Relaxed structures from a DFT study of W substituting for Al at the coincidence interface of RuAl(110) with N-terminated TiN(111)

They can include metastable forms and reference structures, such as a clean host or a free molecule. Learned potentials proposed many of the starting structures, and made any amorphous part.

A periodic cell (Al77N84Ru78Ti63W), relaxed in r2SCAN with the first 68 atoms held:
303
Lattice="-2.9827 8.4365 0 -17.8964 -4.2182 0 0.0428 -0.6317 20.9972" pbc="T T T"
Ti -6.276 -0.769 17.341
Ti -1.321 0.802 17.264
Ti -15.205 1.019 17.34
Ti -4.257 1.421 17.283
Ti -18.213 1.636 17.342
Ti -11.225 5.445 17.327
Ti -3.301 6.458 17.33
Ti -16.229 -4.036 17.393
Ti -11.24 -2.417 17.398
Ti -17.233 -1.185 17.447
Ti -9.238 -0.168 17.371
Ti -12.188 0.432 17.402
Ti -7.21 2.055 17.411
Ti -16.2 3.789 17.416
Ti -5.223 4.242 17.444
Ti -8.235 4.855 17.353
Ti -6.272 7.06 17.384
Ti -14.247 -1.791 17.511
Ti -10.185 2.658 17.452
Ti -13.209 3.204 17.458
Ti -2.273 3.633 17.485
N -17.883 -4.485 18.329
N -19.894 1.172 18.316
N -3.921 3.05 18.325
N -17.866 3.3 18.32
N -6.909 3.782 18.322
N -18.877 -1.853 18.401
N -2.942 0.342 18.428
N -14.887 2.618 18.404
N -9.933 4.431 18.433
N -4.916 5.973 18.383
N -15.898 -2.361 18.492
N -10.828 -0.698 18.526
N -16.986 0.495 18.493
N -5.899 0.877 18.505
N -8.864 1.602 18.53
N -11.845 2.06 18.506
N -12.892 4.904 18.521
N -12.853 -2.908 18.565
N -7.933 -1.406 18.616
N -13.88 -0.031 18.613
N -7.905 6.545 18.618
Ru -12.301 -0.96 19.931
Ru -15.267 -0.964 19.99
Ru -9.402 -0.799 20.03
Ru -6.415 -0.804 19.986
Al -1.974 1.276 20.005
Ru -18.279 -0.886 20.083
Ru -3.489 -0.833 20.1
Al -13.861 1.266 20.127
Ru -9.4 3.31 20.069
Ru -12.399 3.364 20.076
Al -10.833 5.459 20.068
Al -16.813 -3.007 20.161
Al -10.811 -3.02 20.215
Al -19.839 1.221 20.199
Al -16.813 1.253 20.227
Al -10.934 1.277 20.153
Al -7.927 1.266 20.227
Al -4.974 1.277 20.187
Ru -18.278 3.332 20.22
Ru -3.528 3.348 20.229
Ru -15.349 3.351 20.187
Ru -6.46 3.392 20.171
Al -7.901 5.463 20.235
Al -4.966 5.511 20.235
Ru -3.383 7.598 20.181
Al -13.825 -3.034 20.267
Ru -18.409 -2.352 1.164
Ru -15.407 -2.354 1.217
Ru -12.38 -2.33 1.227
Al -13.904 -0.254 1.244
Al -16.87 -0.25 1.243
Ru -15.361 1.839 1.18
Ru -12.41 1.839 1.157
Ru -9.445 1.839 1.207
Ru -18.368 1.869 1.204
Ru -6.457 1.868 1.218
Ru -3.454 1.9 1.177
Al -13.861 3.977 1.244
Al -10.915 3.971 1.206
Ru -12.382 6.117 1.183
Ru -9.459 6.102 1.154
Ru -6.477 6.099 1.246
Ru -3.477 6.087 1.209
Al -10.929 -0.24 1.26
Al -7.909 -0.235 1.276
Al -4.963 -0.225 1.27
Al -2.026 -0.234 1.256
Al -19.894 3.975 1.301
Al -16.86 3.977 1.316
Al -7.976 3.977 1.275
Al -4.988 3.991 1.346
Al -1.931 3.989 1.264
Al -16.906 -2.346 3.321
Al -13.891 -2.348 3.339
Al -10.893 -2.348 3.334
Ru -18.37 -0.234 3.346
Ru -15.393 -0.238 3.336
Ru -12.406 -0.238 3.343
Ru -6.44 -0.233 3.349
Ru -3.472 -0.227 3.349
Al -19.864 1.88 3.336
Al -16.875 1.877 3.322
Al -13.893 1.868 3.318
Al -10.926 1.87 3.327
Al -7.932 1.873 3.342
Al -4.943 1.882 3.339
Al -1.982 1.878 3.323
Ru -15.37 3.98 3.35
Ru -12.399 3.976 3.318
Ru -9.443 3.983 3.332
Al -10.91 6.092 3.328
Al -7.962 6.09 3.338
Al -4.959 6.091 3.344
Ru -3.478 8.207 3.344
Ru -9.424 -0.238 3.351
Ru -18.373 3.989 3.365
Ru -6.462 3.979 3.375
Ru -3.45 3.983 3.364
Ru -18.387 -2.333 5.437
Ru -15.387 -2.343 5.429
Ru -12.387 -2.346 5.444
Ru -9.418 -2.35 5.441
Al -7.922 -0.23 5.448
Al -1.976 -0.223 5.434
Ru -15.392 1.88 5.442
Ru -12.417 1.878 5.429
Ru -9.41 1.884 5.427
Ru -3.457 6.1 5.448
Al -16.884 -0.23 5.464
Al -13.899 -0.236 5.457
Al -10.908 -0.23 5.457
Al -4.958 -0.229 5.467
Ru -18.366 1.886 5.452
Ru -6.43 1.871 5.473
Ru -3.469 1.883 5.472
Al -19.87 3.993 5.453
Al -16.856 3.992 5.472
Al -13.887 3.982 5.468
Al -10.929 3.982 5.458
Al -7.936 3.989 5.457
Al -4.945 3.993 5.465
Al -1.972 3.995 5.468
Ru -9.43 6.101 5.461
Ru -6.445 6.108 5.451
Al -16.906 -2.333 7.479
Al -13.868 -2.33 7.499
Al -10.864 -2.342 7.54
Al -19.859 1.905 7.544
Al -16.896 1.898 7.547
Al -13.94 1.87 7.527
Al -10.88 1.863 7.459
Al -7.902 1.884 7.524
Al -1.991 1.891 7.526
Al -10.919 6.075 7.527
Al -7.952 6.08 7.519
Al -4.931 6.094 7.522
Ru -18.396 -0.189 7.599
Ru -15.398 -0.226 7.589
Ru -12.393 -0.227 7.585
Ru -9.378 -0.244 7.556
Ru -3.48 -0.249 7.618
Ru -0.509 -0.244 7.56
Al -4.949 1.898 7.569
Ru -18.359 4.003 7.579
Ru -15.361 3.996 7.63
Ru -12.42 3.956 7.614
Ru -9.416 3.991 7.583
Ru -6.422 4.017 7.599
Ru -3.452 4.023 7.628
Ru -6.394 -0.25 7.678
Al -19.91 4.048 9.527
Ru -12.44 -2.368 9.624
Ru -18.396 -2.324 9.605
Ru -15.46 -2.322 9.58
Al -10.865 -0.287 9.559
Al -16.915 -0.231 9.565
Al -13.892 -0.219 9.593
Al -7.95 -0.238 9.599
Al -1.989 -0.18 9.589
Ru -9.364 1.828 9.632
Ru -12.311 1.869 9.568
Al -10.871 3.932 9.605
Al -4.872 3.939 9.634
Al -16.914 4.023 9.642
Al -7.913 3.952 9.574
Al -1.949 4.001 9.637
Ru -9.362 -2.384 9.695
Ru -15.444 1.899 9.701
Ru -6.407 1.906 9.701
Ru -3.426 1.878 9.683
Ru -6.429 6.028 9.736
W -4.911 -0.251 9.797
Ru -18.46 1.983 9.79
Al -13.859 3.948 9.784
Ru -9.409 6.041 9.819
Ru -3.54 6.176 9.862
N -7.959 -1.327 11.21
N -0.026 -0.328 11.222
N -3.037 0.277 11.22
N -1.954 5.239 11.182
N -7.908 6.611 11.171
N -16.764 0.48 11.32
N -3.991 3.133 11.282
N -17.841 3.351 11.305
N -6.982 3.581 11.263
N -9.94 4.343 11.274
N -5.02 5.889 11.266
N -18.858 -1.645 11.402
N -10.941 -0.767 11.408
N -5.921 0.767 11.366
N -14.867 2.837 11.398
N -12.906 4.863 11.364
N -12.88 -2.97 11.465
N -15.88 -2.321 11.477
N -13.853 -0.185 11.477
N -8.929 1.412 11.482
N -11.927 2.155 11.472
Ti -10.625 0.963 12.35
Ti -13.578 1.571 12.312
Ti -2.635 2 12.334
Ti -16.513 2.169 12.348
Ti -19.496 2.772 12.283
Ti -14.531 -3.418 12.407
Ti -17.54 -2.81 12.382
Ti -9.582 -1.858 12.412
Ti -5.655 2.56 12.363
Ti -8.637 3.146 12.38
Ti -3.654 4.766 12.392
Ti -6.595 5.361 12.427
Ti -4.6 7.599 12.409
Ti -12.547 -1.253 12.467
Ti -15.529 -0.652 12.454
Ti -4.613 -0.23 12.55
Ti -18.529 -0.039 12.456
Ti -7.628 0.343 12.485
Ti -11.602 3.778 12.514
Ti -14.532 4.401 12.533
Ti -9.605 5.961 12.494
N -1.325 0.836 13.63
N -18.198 1.66 13.629
N -2.301 3.651 13.643
N -5.282 4.227 13.635
N -8.253 4.834 13.646
N -3.287 6.448 13.603
N -6.279 7.028 13.65
N -16.227 -4.019 13.669
N -14.214 -1.808 13.746
N -17.202 -1.183 13.692
N -6.283 -0.799 13.699
N -9.259 -0.191 13.722
N -12.227 0.426 13.739
N -15.204 1.044 13.698
N -4.292 1.441 13.667
N -7.265 2.019 13.685
N -10.241 2.625 13.712
N -13.215 3.225 13.742
N -16.207 3.836 13.735
N -11.239 5.462 13.695
N -11.228 -2.379 13.751
Ti -17.872 -4.543 14.808
Ti -2.967 0.266 14.847
Ti -15.886 -2.306 14.934
Ti -18.882 -1.717 14.866
Ti -7.907 -1.324 14.916
Ti -10.866 -0.724 14.928
Ti -13.878 -0.133 14.938
Ti -16.874 0.491 14.898
Ti -5.961 0.876 14.902
Ti -19.874 1.118 14.854
Ti -8.921 1.499 14.934
Ti -11.905 2.093 14.939
Ti -14.864 2.698 14.928
Ti -3.946 3.1 14.858
Ti -17.859 3.29 14.864
Ti -6.936 3.706 14.866
Ti -9.898 4.324 14.907
Ti -12.87 4.945 14.949
Ti -4.989 5.925 14.858
Ti -7.94 6.525 14.893
Ti -12.896 -2.906 14.981
N -1.643 -0.856 16.046
N -19.532 2.79 16.049
N -14.536 -3.435 16.128
N -17.538 -2.853 16.061
N -4.617 -0.261 16.107
N -18.541 -0.06 16.098
N -13.549 1.545 16.149
N -2.632 1.978 16.055
N -16.543 2.163 16.105
N -5.609 2.581 16.084
N -8.585 3.184 16.119
N -11.56 3.762 16.141
N -3.623 4.777 16.053
N -6.596 5.394 16.082
N -9.569 5.998 16.114
N -9.571 -1.831 16.157
N -12.557 -1.249 16.19
N -15.549 -0.676 16.167
N -7.597 0.371 16.152
N -10.568 0.975 16.161
N -14.529 4.362 16.156

A periodic cell (Al77N84Ru78Ti63W), relaxed in r2SCAN with the first 68 atoms held:
303
Lattice="-2.9827 8.4365 0 -17.8964 -4.2182 0 0.0428 -0.6317 20.9972" pbc="T T T"
Ti -6.276 -0.769 17.341
Ti -1.321 0.802 17.264
Ti -15.205 1.019 17.34
Ti -4.257 1.421 17.283
Ti -18.213 1.636 17.342
Ti -11.225 5.445 17.327
Ti -3.301 6.458 17.33
Ti -16.229 -4.036 17.393
Ti -11.24 -2.417 17.398
Ti -17.233 -1.185 17.447
Ti -9.238 -0.168 17.371
Ti -12.188 0.432 17.402
Ti -7.21 2.055 17.411
Ti -16.2 3.789 17.416
Ti -5.223 4.242 17.444
Ti -8.235 4.855 17.353
Ti -6.272 7.06 17.384
Ti -14.247 -1.791 17.511
Ti -10.185 2.658 17.452
Ti -13.209 3.204 17.458
Ti -2.273 3.633 17.485
N -17.883 -4.485 18.329
N -19.894 1.172 18.316
N -3.921 3.05 18.325
N -17.866 3.3 18.32
N -6.909 3.782 18.322
N -18.877 -1.853 18.401
N -2.942 0.342 18.428
N -14.887 2.618 18.404
N -9.933 4.431 18.433
N -4.916 5.973 18.383
N -15.898 -2.361 18.492
N -10.828 -0.698 18.526
N -16.986 0.495 18.493
N -5.899 0.877 18.505
N -8.864 1.602 18.53
N -11.845 2.06 18.506
N -12.892 4.904 18.521
N -12.853 -2.908 18.565
N -7.933 -1.406 18.616
N -13.88 -0.031 18.613
N -7.905 6.545 18.618
Ru -12.301 -0.96 19.931
Ru -15.267 -0.964 19.99
Ru -9.402 -0.799 20.03
Ru -6.415 -0.804 19.986
Al -1.974 1.276 20.005
Ru -18.279 -0.886 20.083
Ru -3.489 -0.833 20.1
Al -13.861 1.266 20.127
Ru -9.4 3.31 20.069
Ru -12.399 3.364 20.076
Al -10.833 5.459 20.068
Al -16.813 -3.007 20.161
Al -10.811 -3.02 20.215
Al -19.839 1.221 20.199
Al -16.813 1.253 20.227
Al -10.934 1.277 20.153
Al -7.927 1.266 20.227
Al -4.974 1.277 20.187
Ru -18.278 3.332 20.22
Ru -3.528 3.348 20.229
Ru -15.349 3.351 20.187
Ru -6.46 3.392 20.171
Al -7.901 5.463 20.235
Al -4.966 5.511 20.235
Ru -3.383 7.598 20.181
Al -13.825 -3.034 20.267
Ru -18.413 -2.353 1.163
Ru -15.41 -2.358 1.217
Ru -12.381 -2.331 1.227
Al -16.874 -0.253 1.248
Al -13.908 -0.257 1.244
Ru -15.36 1.837 1.174
Ru -12.412 1.837 1.157
Ru -9.448 1.837 1.207
Ru -18.372 1.869 1.201
Ru -6.46 1.868 1.218
Ru -3.458 1.9 1.179
Al -13.862 3.976 1.244
Al -10.919 3.97 1.205
Ru -12.384 6.116 1.184
Ru -9.462 6.1 1.154
Ru -6.483 6.097 1.24
Ru -3.48 6.084 1.206
Al -10.93 -0.241 1.262
Al -7.913 -0.236 1.275
Al -4.967 -0.225 1.271
Al -2.029 -0.234 1.261
Al -19.902 3.975 1.312
Al -16.862 3.976 1.317
Al -7.98 3.976 1.274
Al -4.991 3.989 1.346
Al -1.934 3.987 1.273
Al -13.9 -2.355 3.34
Al -10.896 -2.351 3.334
Al -16.917 -2.349 3.326
Ru -15.396 -0.246 3.337
Ru -12.412 -0.243 3.341
Al -19.873 1.877 3.327
Al -16.862 1.872 3.299
Al -13.899 1.864 3.317
Al -10.934 1.864 3.326
Al -7.937 1.869 3.34
Al -4.947 1.881 3.338
Al -1.985 1.876 3.331
Ru -15.37 3.979 3.346
Ru -12.402 3.973 3.319
Ru -9.449 3.976 3.331
Al -10.917 6.088 3.325
Al -7.968 6.09 3.33
Al -4.983 6.092 3.32
Ru -18.377 -0.229 3.359
Ru -9.425 -0.241 3.356
Ru -6.449 -0.235 3.351
Ru -3.483 -0.225 3.356
Ru -18.376 3.975 3.372
Ru -6.472 3.976 3.373
Ru -3.463 3.989 3.373
Ru -3.491 8.198 3.362
Ru -9.425 -2.351 5.443
Ru -15.387 -2.35 5.438
Ru -12.39 -2.346 5.442
Ru -15.407 1.876 5.441
Ru -12.425 1.876 5.427
Ru -9.417 1.879 5.423
Al -19.881 4.013 5.438
Ru -9.439 6.089 5.445
Ru -6.452 6.098 5.441
Ru -18.401 -2.336 5.464
Al -16.885 -0.245 5.465
Al -13.908 -0.236 5.458
Al -10.919 -0.231 5.452
Al -7.918 -0.233 5.466
Al -4.971 -0.236 5.472
Al -2.013 -0.216 5.458
Ru -18.381 1.878 5.462
Ru -6.44 1.876 5.467
Ru -3.492 1.889 5.485
Al -16.851 3.993 5.464
Al -13.897 3.978 5.471
Al -10.938 3.977 5.46
Al -7.946 3.988 5.462
Al -4.964 3.987 5.47
Al -1.988 3.969 5.461
Ru -3.478 6.101 5.456
Al -16.892 -2.341 7.485
Al -13.858 -2.31 7.505
Al -10.876 -2.345 7.543
W -19.865 1.899 7.517
Al -13.951 1.872 7.529
Al -10.891 1.869 7.453
Al -7.909 1.877 7.526
Al -2.041 1.891 7.549
Al -10.921 6.076 7.528
Al -7.971 6.087 7.521
Al -4.978 6.106 7.547
Ru -6.429 -0.253 7.645
Ru -3.502 -0.258 7.613
Ru -18.415 -0.2 7.621
Ru -15.412 -0.227 7.593
Ru -12.4 -0.219 7.583
Ru -9.405 -0.245 7.551
Ru -0.519 -0.235 7.571
Al -16.874 1.891 7.553
Al -4.987 1.867 7.596
Ru -18.356 3.998 7.578
Ru -15.376 3.997 7.635
Ru -12.429 3.958 7.619
Ru -9.423 3.985 7.581
Ru -6.432 4.012 7.596
Ru -3.479 4.03 7.66
Ru -12.443 -2.364 9.632
Ru -18.402 -2.33 9.588
Ru -15.451 -2.331 9.582
Al -16.908 -0.257 9.584
Al -10.872 -0.283 9.557
Al -13.895 -0.216 9.593
Al -7.944 -0.244 9.564
Al -2.062 -0.184 9.58
Ru -9.381 1.828 9.629
Ru -12.316 1.873 9.566
Al -10.87 3.942 9.607
Al -7.914 3.953 9.572
Al -19.905 4.066 9.551
Ru -9.368 -2.383 9.702
Al -5.016 -0.237 9.726
Ru -15.457 1.888 9.715
Ru -6.445 1.905 9.732
Ru -3.452 1.864 9.712
Al -16.911 4.017 9.66
Al -4.932 3.953 9.672
Al -1.991 3.952 9.707
Ru -18.468 1.953 9.774
Al -13.869 3.946 9.786
Ru -9.428 6.02 9.812
Ru -6.456 6.029 9.768
Ru -3.538 6.219 9.875
N -7.938 -1.336 11.177
N -19.837 1.015 11.2
N -7.918 6.609 11.191
N -2.983 8.084 11.239
N -2.954 0.304 11.275
N -16.759 0.486 11.326
N -3.992 3.154 11.289
N -17.845 3.337 11.305
N -6.978 3.6 11.27
N -9.944 4.328 11.289
N -5.024 5.882 11.284
N -18.849 -1.633 11.393
N -10.934 -0.774 11.402
N -5.908 0.774 11.363
N -14.862 2.838 11.402
N -12.902 4.863 11.366
N -12.877 -2.977 11.468
N -15.876 -2.325 11.485
N -13.846 -0.188 11.479
N -8.933 1.419 11.474
N -11.921 2.151 11.473
Ti -10.62 0.96 12.35
Ti -13.569 1.57 12.311
Ti -2.629 2.001 12.34
Ti -5.656 2.545 12.349
Ti -19.479 2.763 12.305
Ti -14.527 -3.418 12.407
Ti -17.542 -2.807 12.377
Ti -9.57 -1.856 12.415
Ti -7.608 0.348 12.444
Ti -16.5 2.166 12.366
Ti -8.633 3.148 12.385
Ti -3.656 4.777 12.394
Ti -6.607 5.37 12.429
Ti -4.602 7.611 12.39
Ti -12.541 -1.256 12.469
Ti -15.521 -0.655 12.456
Ti -4.619 -0.24 12.47
Ti -18.517 -0.04 12.474
Ti -11.586 3.783 12.51
Ti -14.519 4.399 12.536
Ti -9.565 5.973 12.458
N -1.315 0.836 13.638
N -18.189 1.658 13.64
N -5.279 4.226 13.641
N -3.288 6.45 13.61
N -6.277 7.034 13.643
N -16.222 -4.021 13.675
N -11.218 -2.379 13.749
N -14.209 -1.809 13.746
N -17.196 -1.187 13.695
N -6.278 -0.796 13.686
N -9.25 -0.191 13.714
N -12.222 0.425 13.739
N -15.198 1.041 13.701
N -4.286 1.442 13.656
N -7.261 2.02 13.681
N -10.238 2.624 13.715
N -13.21 3.224 13.743
N -2.294 3.654 13.653
N -16.203 3.835 13.738
N -8.254 4.832 13.654
N -11.228 5.462 13.693
Ti -17.867 -4.547 14.818
Ti -2.971 0.261 14.841
Ti -15.884 -2.31 14.934
Ti -18.877 -1.716 14.872
Ti -7.906 -1.326 14.908
Ti -10.861 -0.724 14.929
Ti -13.874 -0.134 14.937
Ti -16.869 0.491 14.902
Ti -5.948 0.877 14.889
Ti -19.864 1.112 14.865
Ti -8.914 1.495 14.927
Ti -11.901 2.094 14.937
Ti -14.86 2.697 14.932
Ti -3.94 3.107 14.859
Ti -17.855 3.289 14.869
Ti -6.93 3.708 14.87
Ti -9.897 4.326 14.908
Ti -4.981 5.927 14.868
Ti -7.942 6.528 14.891
Ti -12.891 -2.908 14.98
Ti -12.874 4.942 14.954
N -1.643 -0.854 16.047
N -14.532 -3.436 16.129
N -17.536 -2.853 16.063
N -4.616 -0.259 16.104
N -18.537 -0.063 16.102
N -7.591 0.37 16.146
N -13.546 1.544 16.149
N -2.631 1.977 16.053
N -16.54 2.162 16.108
N -5.606 2.579 16.081
N -19.53 2.792 16.053
N -8.583 3.183 16.116
N -11.558 3.762 16.14
N -3.621 4.776 16.059
N -6.595 5.395 16.081
N -9.567 5.999 16.112
N -9.567 -1.83 16.155
N -12.555 -1.25 16.189
N -15.545 -0.678 16.168
N -10.564 0.975 16.159
N -14.527 4.36 16.158

A slab (Al77N84Ru78Ti63W), relaxed in r2SCAN with the first 68 atoms held:
303
Lattice="-2.9827 8.4365 0 -17.8964 -4.2182 0 0 0 32.23" pbc="T T F"
Ti -1.321 0.802 12.336
Ti -6.276 -0.769 12.412
Ti -9.238 -0.168 12.442
Ti -15.205 1.019 12.412
Ti -4.257 1.421 12.355
Ti -18.213 1.636 12.414
Ti -8.235 4.855 12.425
Ti -11.225 5.445 12.398
Ti -3.301 6.458 12.401
Ti -11.24 -2.417 12.469
Ti -17.233 -1.185 12.519
Ti -12.188 0.432 12.473
Ti -7.21 2.055 12.483
Ti -10.185 2.658 12.524
Ti -13.209 3.204 12.53
Ti -16.2 3.789 12.487
Ti -5.223 4.242 12.515
Ti -19.212 4.401 12.464
Ti -6.272 7.06 12.455
Ti -14.247 -1.791 12.582
Ti -2.273 3.633 12.556
N -3.921 3.05 13.396
N -17.866 3.3 13.392
N -6.909 3.782 13.394
N -1.998 5.39 13.387
N -2.969 8.17 13.4
N -2.942 0.342 13.499
N -0.981 2.365 13.473
N -14.887 2.618 13.476
N -9.933 4.431 13.505
N -4.916 5.973 13.455
N -12.853 -2.908 13.636
N -15.898 -2.361 13.563
N -10.828 -0.698 13.597
N -16.986 0.495 13.564
N -5.899 0.877 13.577
N -8.864 1.602 13.601
N -11.845 2.06 13.577
N -12.892 4.904 13.593
N -7.933 -1.406 13.687
N -13.88 -0.031 13.684
N -7.905 6.545 13.69
Ru -12.301 -0.96 15.003
Ru -15.267 -0.964 15.062
Ru -9.402 -0.799 15.101
Ru -6.415 -0.804 15.058
Al -1.974 1.276 15.077
Ru -9.4 3.31 15.141
Ru -12.399 3.364 15.148
Al -10.833 5.459 15.139
Al -16.813 -3.007 15.232
Ru -18.279 -0.886 15.155
Al -13.861 1.266 15.199
Al -10.934 1.277 15.225
Ru -6.46 3.392 15.242
Ru -6.472 7.604 15.171
Al -13.825 -3.034 15.338
Al -16.813 1.253 15.299
Al -7.927 1.266 15.298
Al -4.974 1.277 15.258
Ru -18.278 3.332 15.291
Ru -3.528 3.348 15.3
Ru -15.349 3.351 15.258
Al -13.794 5.417 15.286
Al -1.943 5.439 15.27
Al -7.901 5.463 15.307
Al -4.966 5.511 15.307
Ru -3.383 7.598 15.253
N -15.862 -2.291 6.54
N -7.933 -1.292 6.54
N -2.956 0.321 6.5
N -16.857 0.519 6.537
N -5.948 0.922 6.52
N -8.926 1.519 6.549
N -0.954 2.533 6.512
N -3.948 3.134 6.51
N -17.851 3.335 6.533
N -6.938 3.729 6.522
N -9.92 4.327 6.541
N -1.951 5.342 6.512
N -4.942 5.941 6.506
N -7.933 6.54 6.517
N -2.943 8.158 6.505
N -12.888 -2.897 6.559
N -10.907 -0.689 6.559
N -13.879 -0.087 6.559
N -11.898 2.117 6.563
N -14.872 2.725 6.558
N -12.898 4.932 6.558
Ti -2.617 2.022 7.247
Ti -4.607 7.644 7.236
Ti -14.542 -3.407 7.304
Ti -17.524 -2.798 7.264
Ti -9.581 -1.804 7.301
Ti -12.555 -1.2 7.317
Ti -15.535 -0.593 7.299
Ti -4.616 -0.191 7.251
Ti -18.522 0.013 7.269
Ti -7.596 0.407 7.293
Ti -10.57 1.007 7.322
Ti -13.549 1.61 7.317
Ti -16.532 2.218 7.289
Ti -5.604 2.622 7.268
Ti -19.516 2.823 7.254
Ti -8.589 3.219 7.293
Ti -11.571 3.818 7.308
Ti -14.55 4.423 7.316
Ti -3.614 4.832 7.262
Ti -6.6 5.428 7.264
Ti -9.584 6.028 7.278
N -17.191 -1.181 8.83
N -6.275 -0.77 8.814
N -9.256 -0.167 8.843
N -1.297 0.831 8.791
N -4.285 1.434 8.797
N -18.181 1.627 8.824
N -7.264 2.037 8.829
N -2.278 3.647 8.799
N -16.195 3.843 8.845
N -5.276 4.248 8.796
N -19.182 4.446 8.815
N -8.261 4.844 8.814
N -11.241 5.444 8.837
N -3.276 6.451 8.796
N -6.273 7.054 8.795
N -11.236 -2.387 8.858
N -14.208 -1.789 8.858
N -12.23 0.421 8.86
N -15.201 1.017 8.852
N -10.243 2.635 8.852
N -13.215 3.235 8.858
Ti -2.968 0.286 9.872
Ti -16.839 0.49 9.936
Ti -5.96 0.901 9.931
Ti -0.97 2.51 9.912
Ti -3.957 3.106 9.932
Ti -17.835 3.295 9.937
Ti -6.926 3.719 9.95
Ti -9.911 4.327 9.944
Ti -1.953 5.313 9.922
Ti -4.971 5.923 9.925
Ti -7.962 6.53 9.937
Ti -2.923 8.119 9.873
Ti -12.879 -2.907 9.996
Ti -15.857 -2.312 9.977
Ti -7.938 -1.311 9.962
Ti -10.869 -0.714 9.985
Ti -13.839 -0.125 9.979
Ti -8.911 1.514 9.996
Ti -11.892 2.108 9.993
Ti -14.867 2.703 9.969
Ti -12.897 4.932 9.97
N -17.524 -2.855 11.131
N -2.616 1.968 11.119
N -19.529 2.788 11.119
N -3.614 4.775 11.132
N -6.596 5.405 11.148
N -4.628 7.59 11.108
N -9.574 -1.838 11.206
N -12.56 -1.253 11.249
N -15.541 -0.674 11.23
N -4.615 -0.252 11.157
N -18.524 -0.066 11.171
N -7.584 0.371 11.209
N -10.566 0.978 11.226
N -13.55 1.544 11.21
N -16.536 2.159 11.172
N -5.601 2.583 11.156
N -8.591 3.196 11.188
N -11.568 3.767 11.205
N -14.531 4.357 11.218
N -17.511 4.994 11.195
N -9.571 6.003 11.164
Ru -12.371 1.201 17.23
Ru -0.471 1.226 17.233
Ru -3.415 1.257 17.248
Ru -9.418 5.464 17.225
Ru -15.369 -2.993 17.283
Al -16.83 -0.889 17.312
Al -13.864 -0.892 17.313
Al -10.89 -0.877 17.334
Al -7.875 -0.871 17.346
Al -4.926 -0.864 17.339
Ru -18.328 1.228 17.277
Ru -15.32 1.2 17.252
Ru -9.407 1.201 17.279
Ru -6.419 1.23 17.291
Al -13.822 3.339 17.319
Al -10.878 3.332 17.277
Al -7.937 3.337 17.344
Al -1.893 3.348 17.333
Ru -3.437 5.447 17.284
Ru -15.323 5.469 17.299
Ru -12.342 5.481 17.253
Ru -6.437 5.459 17.317
Al -4.968 7.562 17.325
Al -19.857 3.335 17.373
Al -16.819 3.337 17.385
Al -4.947 3.35 17.414
Al -16.866 -2.992 19.392
Al -13.873 -2.992 19.398
Ru -18.333 -0.88 19.414
Ru -15.357 -0.882 19.407
Ru -12.374 -0.885 19.421
Ru -9.39 -0.887 19.432
Ru -6.406 -0.876 19.424
Al -16.832 1.234 19.398
Al -13.851 1.227 19.403
Al -10.894 1.226 19.407
Al -7.915 1.225 19.419
Al -4.907 1.236 19.402
Al -1.935 1.233 19.388
Ru -18.342 3.343 19.434
Ru -15.337 3.345 19.423
Ru -12.36 3.339 19.396
Ru -9.407 3.333 19.405
Ru -6.431 3.331 19.444
Ru -3.415 3.337 19.435
Al -13.841 5.445 19.411
Al -10.868 5.448 19.391
Al -7.927 5.445 19.407
Al -4.925 5.443 19.416
Al -1.935 5.452 19.407
Ru -6.414 7.561 19.425
Ru -3.445 7.561 19.425
Ru -15.354 -2.992 21.528
Al -16.845 -0.882 21.523
Al -13.871 -0.878 21.523
Al -10.883 -0.88 21.524
Al -7.895 -0.88 21.53
Al -4.92 -0.88 21.532
Ru -18.337 1.226 21.521
Ru -15.357 1.231 21.531
Ru -12.373 1.223 21.546
Ru -9.393 1.218 21.54
Ru -6.407 1.228 21.53
Ru -3.424 1.231 21.526
Ru -0.447 1.228 21.524
Al -19.836 3.336 21.522
Al -16.846 3.333 21.518
Al -13.853 3.327 21.512
Al -10.883 3.327 21.521
Al -7.918 3.334 21.53
Al -4.918 3.336 21.524
Al -1.93 3.34 21.526
Ru -15.355 5.445 21.533
Ru -12.368 5.443 21.536
Ru -9.401 5.445 21.537
Ru -6.416 5.444 21.53
Ru -3.429 5.446 21.527
Al -4.923 7.555 21.53
Al -16.854 -2.994 23.629
Al -13.887 -2.989 23.644
Ru -18.348 -0.894 23.62
Ru -15.358 -0.886 23.618
Ru -12.374 -0.874 23.639
Ru -9.384 -0.876 23.642
Ru -6.411 -0.88 23.626
Al -16.871 1.202 23.632
Al -13.887 1.233 23.643
Al -10.864 1.216 23.648
Al -7.878 1.248 23.64
Al -4.916 1.227 23.631
Al -1.939 1.222 23.63
Ru -18.337 3.332 23.615
Ru -15.363 3.326 23.633
Ru -12.376 3.323 23.637
Ru -9.395 3.333 23.624
Ru -6.402 3.344 23.623
Ru -3.427 3.336 23.62
Al -7.899 5.445 23.638
Al -4.916 5.449 23.628
Al -1.934 5.443 23.624
Ru -6.41 7.554 23.624
Ru -3.427 7.553 23.619
W -13.865 5.443 23.699
Al -10.862 5.44 23.654
Ru -15.382 -2.987 25.725
Al -16.858 -0.873 25.706
Al -13.897 -0.867 25.715
Al -7.865 -0.886 25.726
Al -4.911 -0.892 25.712
Ru -18.356 1.226 25.728
Ru -15.378 1.248 25.726
Ru -12.377 1.223 25.722
Ru -9.374 1.202 25.733
Ru -6.39 1.225 25.734
Ru -3.427 1.222 25.727
Ru -0.453 1.227 25.726
Al -19.838 3.336 25.704
Al -16.884 3.337 25.717
Al -10.858 3.314 25.718
Al -7.893 3.321 25.71
Al -4.91 3.333 25.711
Al -1.94 3.334 25.709
Ru -9.371 5.432 25.735
Ru -6.399 5.435 25.728
Ru -3.425 5.443 25.722
Al -4.917 7.55 25.71
Al -10.884 -0.88 25.772
Al -13.869 3.328 25.767
Ru -15.382 5.446 25.755
Ru -12.354 5.44 25.76
